crystal; symmetry; theory; alloy formation enthalpy from the P3m1 parent compounds CdHgSTe and CdMgSTe [meV/atom]
Cd₆MgHg₅S₆Te₆; P31m; PBEsol; 16.78